{"formula": "low-density a-InGaZnO4 (ρ = 4.75 g/cm³)", "case": "O atom (bonded to 2 Ga and 1 Zn; 2.81 Å from the defect) at interstitial H (charge -1; as a hydroxyl; nearest metals Zn at 2.5 Å, In at 2.9 Å, Ga at 3.3 Å, Ga at 3.4 Å and Zn at 3.6 Å)", "xc": "r2SCAN meta-GGA", "remark": "such values missed their lab check; a learned potential made the glass; it may ionize in a larger cell; metals trap two of the electrons, and in HSE06 such forms are almost never as stable as charge +1", "C_Q (e²qQ/h) of ¹⁷O [MHz]": 5.50, "asymmetry parameter of the nuclear quadrupole interaction": 0.41}